Computed values

crystal  symmetry  theory  result
MoCoTeO6  P21212  r²SCAN+U+rVV10  in-plane electron effective mass 1.2 mₑ; electron density-of-states effective mass 3.0 mₑ; N_c at room temperature 1.3e+20 cm⁻³; CB1–CB2 separation within the CBM spin channel 0.00 eV; effective mass (holes) 4.2 mₑ; m_h* (∥ layers) 3.0 mₑ
cesium dysprosium sulfide CsDyS2  R-3m  r²SCAN+rVV10 shifted to the HSE06 gap  static refractive index n(0) 2.17; high-frequency dielectric constant ε_∞ 4.73; index of refraction at 589 nm 2.27; Δn (long-wavelength limit) 0.055; Δn(589 nm) 0.068; Abbe number 16